DFT results

[PBEsol ΔSCF on r2SCAN+rVV10 geometries] a-Si3N4 with 4.3 NH2/nm² and 4.3 NH/nm², surface Si atom (bonded to 4 N, and to O of the adsorbate; 1.7 Å below the adsorbate-free surface's top heavy atom) beside intact adsorbed MeCHO, coverage 0.86 per nm² (remark: its lab check passed, but had no case like this; one small patch, and a learned potential made the glass; the surface is metastable, as it has a lower form; at best metastable, as a reacted form is lower): Si 2p3/2 BE (vs. E_vac of the adsorbate-free surface, one-point calibration to experiment) = 105.25 eV, binding energy offset of the silicon 2p3/2 photoemission peak from the substrate's own peak = 0.14 eV
[rev-vdW-DF2] adsorbed CH3O on the Al/Sc-terminated (111) surface of Al3Sc, 1.16 nm² cell: work function at an adsorbate density of 0.9 nm⁻² = 3.98 eV, Bader net charge per adsorbed species (mean) at 0.9/nm² = -0.96 e, work function at an adsorbate density of 3.4 nm⁻² = 2.90 eV, Bader net charge per adsorbed species (mean) at 3.4/nm² = -0.98 e, work function at an adsorbate density of 5.2 nm⁻² = 2.72 eV, Bader net charge per adsorbed species (mean) at 5.2/nm² = -0.92 e
[r2SCAN+rVV10] wurtzite-structure GaN containing 8.33 at.% beryllium and 8.33 at.% zirconium relative to total cations, stress-free, one quasi-random Ga40Be4Zr4N48 cell: (Z*_11 + Z*_22)/2 of Ga, mean, with axis 3 along c = 2.65 e, average Born effective charge of Ga along the c axis = 2.80 e, (Z*_11 + Z*_22)/2 of Be, mean, with axis 3 along c = 1.87 e, average Born effective charge of Be along the c axis = 2.02 e, (Z*_11 + Z*_22)/2 of Zr, mean, with axis 3 along c = 3.86 e, average Born effective charge of Zr along the c axis = 4.29 e
[HSE06] alpha-quartz SiO2 (P3221), Cu on Si's site, in its lowest form at each charge (remark: the supercell may bias an open shell's anisotropy; not checked against measurements): lowest principal value of the force dipole tensor at defect charge q = 0 (positive when it dilates the crystal) = -1.8 eV, intermediate principal elastic dipole component, charge 0 (sign convention: positive = expansive) = -0.2 eV, maximum eigenvalue of the elastic dipole tensor P_ij for q = 0 (positive = expansive) = 2.2 eV
[r2SCAN on HSE06 geometries] Si2N2O (Cmc21), Cu on Si's site, charge +1, spin 2, about C1 symmetry, nucleus: Si with 1 O at 1.61 Å and 3 N at 1.71 to 1.74 Å, 3.19 Å from the atom with the most spin: atomic spin population (Voronoi partitioning) = -0.003 electrons
[ωB97M-V//PBE0-D3(BJ)] gas-phase reaction Ba(OEt)2 → Ba(OH)(OEt) + C2H4 (remark: not checked against measurements): ΔH‡_298K for a single step = 247.5 kJ mol⁻¹, Gibbs free energy of activation at 298 K and 1 bar (one step) = 245 kJ mol⁻¹, Gibbs free energy of activation at 500 K and 1 bar (one step) = 244 kJ mol⁻¹, Gibbs free energy of activation at 700 K and 1 bar (one step) = 243 kJ mol⁻¹
[optB88-vdW//rev-vdW-DF2] elementary step TiNBr3* → TiNBr2* + Br* at the N/Ti-terminated (100) surface of TiN (remark: the same calculation in rev-vdW-DF2 missed its lab check): activation energy (E_a) relative to the adsorbed reactant state = 0.47 eV
[r2SCAN + Boltzmann transport with a constant mean free path] tetragonal BaNiSn3 (I4mm, #107), r2SCAN structure (remark: not checked against measurements): transverse orbital magnetoresistance Δρ/ρ at Bλ = 100 T nm (averaged over three axes) = 2.3 %, transverse orbital magnetoresistance Δρ/ρ at Bλ = 1000 T nm (averaged over three axes) = 51 %, orbital contribution to the longitudinal magnetoresistance at Bλ = 100 T nm, averaged over x, y and z = 1.5 %, orbital contribution to the longitudinal magnetoresistance at Bλ = 1000 T nm, averaged over x, y and z = 22 %
[scalar-relativistic r2SCAN] bromine–indium neutral-atom pair in isolation, lowest electronic state found: HOMO energy at 1.3 Å = -4.03 eV, HOMO energy at 1.4 Å = -4.23 eV, HOMO energy at 1.5 Å = -4.43 eV, HOMO energy at 1.6 Å = -4.63 eV, HOMO energy at 1.8 Å = -5.06 eV, HOMO energy at 2 Å = -5.50 eV
[TASK on r2SCAN geometries] 4H-SiC (P63mc) doped with aluminum to 1.0×10²¹ cm⁻³ (2.08% of the carbon sites), periodic array of neutral dopants, site beside 4 Si (hexagonal), at the undoped r2SCAN lattice, site symmetry 3m, no spin-orbit coupling (remark: not checked against measurements; another form is close in energy, and other methods may prefer it; one dopant per cell can't show mixed charge states): number of mobile carriers per dopant in the bands of the host = 0.00
[PBE0-D3(BJ)//ωB97X-D3(BJ)] the gas-phase insertion Al(CH3)2Cl + SiF2 → Al(SiF2CH3)(CH3)Cl: reaction enthalpy ΔH_r (298 K) = -145.9 kJ mol⁻¹
[PBE0-D3(BJ) on r2SCAN+rVV10 geometries] Si36N22C28H54 model of a-SiCN:H at 39 at% H, reaction Si-H + H2O → Si-OH + H2 of one molecule with one Si-H bond, at one 1.49 Å bond picked as typical, with the attacked Si bonded to 1 H, 1 N and 2 C, and the leaving H to 1 Si (remark: the same calculation in r2SCAN+rVV10 missed its lab check on reaction energies; the glass is a bond-switching model): reaction energy ΔE (from the isolated molecule and bare glass, byproduct released as gas, negative if favorable) = -0.83 eV
[B2GP-PLYP-D3(BJ)//ωB97X-D3(BJ)] CO + F⁻ channel of DEA to gaseous FCO (remark: not checked against measurements): thermochemical threshold at 0 K = -1.85 eV
[ωB97M-V//ωB97X-D3(BJ)] dissociative attachment process e + WCl5(OH) → Cl + WCl4(OH)⁻ in the gas phase (remark: not checked against measurements; far from the other functionals): thermochemical threshold at 0 K = -1.39 eV
[LAK + Boltzmann transport with a constant mean free path] tetragonal Te4Zr5 (I4/m, #87), r2SCAN structure (remark: the same calculation in r2SCAN missed its lab check; a component's sign depends on the scattering that is assumed): ordinary low-field Hall coefficient R_H for B ∥ a at 295 K (negative for electrons) = -0.675 ×10⁻¹⁰ m³/C, ordinary weak-field Hall coefficient at 295 K with the field along the c axis (negative for electron-like carriers) = 5.33 ×10⁻¹⁰ m³/C, ordinary ⟨R_H⟩ (295 K, B → 0, orientation average) = 1.33 ×10⁻¹⁰ m³/C
[harmonic transition-state theory on RPBE//rev-vdW-DF2] NH3(a) → NH2(a) + H(a) on the Ru(10-15) surface with a preadsorbed oxygen density of 8.9 atoms/nm², 1.35 nm² cell (remark: the barrier may be too high, as the path starts above the reactants' lowest state; the layer rearranges into a higher form than its reference, and a lower one may exist; the search may have missed a lower arrangement of the layer; any barrier to entering the layer is left out): common logarithm of the reaction probability per surface collision from the gas phase at 300 °C, layer blocking not included = -8.0